First-principles data

compound & space group & system & functional & remark & result \\
\hline
Ni7Zn & Fm-3m, No. 225 & neutral point defect O_i, 32-atom supercell & DFT (PBEsol) & doubtful & net spin moment of the cell 12.47 μB \\
Nb5Cu & P2/m, No. 10 & - & DFT (PBEsol) & - & bulk modulus 180 GPa \\
Ba6ZrS8 & Fm-3m, No. 225 & neutral point defect V_S (5-fold site), 30-atom simulation cell, with respect to the elemental phases & DFT (PBEsol) & - & formation energy 4.28 eV \\
Mg2ZnV2O8 & C2/m, No. 12 & - & HISS & - & hole mass (harmonic mean over directions) 1.454 m_e; shear modulus (Hill average) 67.01 GPa; Young's modulus (Hill average) 171.9 GPa; highest zone-centre vibration of the computed cell 938.5 cm⁻¹; energy of mixing from Mg3V2O8 and Zn3V2O8 in the R-3m structure -1.832 meV/atom; Poisson's ratio (Hill average) 0.283 \\
LiNbO2 & R3m, No. 160 & (11-20)-oriented surface, 10.1 Å thick film & HSE06 hybrid DFT & - & mean distance to the nearest neighbour 2.011 Å; distance between the film's outermost nuclei 8.589 Å; shortest distance between two atoms 1.894 Å \\
Mg2AgGaS4 & I-42m, No. 121 & - & SevenNet-l3i5 (machine-learned potential) & - & shear modulus (Hill average) 18.95 GPa; Young's modulus (Hill average) 51.06 GPa; elastic constant C11 73.61 GPa; elastic constant C12 49.77 GPa; elastic constant C13 47.00 GPa; elastic constant C33 68.78 GPa \\
VPdTe4 & Cm, No. 8 & - & r²SCAN+D3(BJ) & - & formation energy -0.35 eV per atom \\
RuCo2Ni2Al5 & P4mm & (110) surface, 8.2 Å film & DFT (PBEsol) & doubtful: the cells may be in different spin or electronic states, so their differences needn't come from the stated change & spin polarisation near the Fermi level 0.36 % \\
LaInO3 & P6_3/mmc, No. 194 & - & MACE-MPA-0+D3(BJ) (machine-learned potential) & - & formation energy -2.75 eV per atom \\
ScMnAsO & P4/nmm, No. 129 & - & HSE06 hybrid DFT & - & density of states within about 0.4 eV of the Fermi level 0.265 states/eV per atom; spin polarisation near the Fermi level 23.97 %; largest spin moment on one atom 3.625 μB \\
Au5In3 & Cmcm, No. 63 & point defect Zn_In (7-fold site), substitution level 1/12 & DFT (PBEsol) & - & density of states within about 0.4 eV of the Fermi level 0.320 states/eV per atom \\
KNa2P & Pmmn, No. 59 & (010)-oriented surface, 6.4 Å thick film & PET-OMat-S (machine-learned potential) & - & surface energy 0.27 J/m² \\
NbRh & P4/mmm, No. 123 & point defect Pt_Rh, substitution level 1/16 & N12 & doubtful: it includes the strain energy of another functional's geometry & substitution energy -0.54 eV \\
CuBiO3 & P21/c & (001) surface, 4.2 Å film & r²SCAN+D3(BJ)-ATM & - & ionization potential 5.54 eV \\
MnFe4Pt4Ni & P4mm, No. 99 & - & DFT (PBEsol) & not the ground state & formation energy -0.15 eV per atom \\
Cd4ZrSc3Bi4 & I-42m, No. 121 & - & DFT (PBEsol) & - & volume 24.9 Å³ per atom \\
LaNi2Zn5 & Immm, No. 71 & - & r2SCAN meta-GGA & - & calculated band gap 0.00 eV \\
MgMn2O4 & Fddd, No. 70 & - & BLYP & - & largest spin moment on one atom 3.414 μB \\
Ti3WRu2 & P4/mmm, No. 123 & - & LDA (VWN) & - & density of states within about 0.2 eV of the Fermi level 0.590 states/eV per atom \\
Ba2Au2Sn & Immm, No. 71 & (100)-oriented surface, 9.5 Å thick film & BEEF-vdW & - & calculated band gap 0.00 eV \\
RbBiF6 & R-3 & (11-20) surface, 3.9 Å film & HISS & doubtful: it includes the strain energy of another functional's geometry & surface energy 0.07 J/m² \\
LaPt4Ga6 & P-6m2, No. 187 & point defect Cu_Pt (8-fold site), substitution level 1/12 & HSE06 hybrid DFT & - & density of states within about 0.4 eV of the Fermi level 0.296 states/eV per atom \\
Al6As5Sb & R3, No. 146 & neutral point defect V_As (site 3 of 3), 48-atom supercell & r2SCAN meta-GGA & - & calculated widest gap near the Fermi level 1.270 eV; calculated gap between filled and empty levels 0.000 eV \\
SrScAs & P4/nmm, No. 129 & neutral point defect V_As, 48-atom supercell & HISS & - & density of states within about 0.4 eV of the Fermi level 0.520 states/eV per atom \\
TiNbZn2 & P4/mmm & neutral H interstitial, 32-atom cell & r2SCAN meta-GGA & - & largest shift of a host atom 0.078 Å \\
TaTi2SnSe8 & P3m1, No. 156 & - & rVV10 & - & formation energy -0.76 eV per atom \\
LaInOSe2 & Aem2, No. 39 & point defect Y_La, substitution level 1/8 & r²SCAN+D3(BJ) & - & calculated widest gap near the Fermi level 1.193 eV; calculated gap between filled and empty levels 1.193 eV \\
PtS2 & R-3m, No. 166 & 2D sheet, 2 layers thick & HSE06+D3 & - & electron affinity 4.39 eV \\
Li2Ti3O7 & P21/m & Nb substituting for Ti (site 3 of 3), 1 in 12 & DFT (PBEsol) & - & substitution energy 1.94 eV \\
Fr2Se3 & Cmc21 & - & PET-MAD-S 1.6 (machine-learned potential) & - & formation energy -0.93 eV per atom \\
Ni6SiS2 & I4mm, No. 107 & neutral point defect Ni_Si, 36-atom simulation cell, with respect to the elemental phases & MACE-MPA-0 (machine-learned potential) & - & formation energy 2.13 eV \\
In6Ga2P3As5 & P1, No. 1 & neutral point defect V_In (site 5 of 6), 32-atom simulation cell, with respect to the elemental phases & BEEF-vdW & doubtful: it includes the strain energy of another functional's geometry & formation energy 2.92 eV \\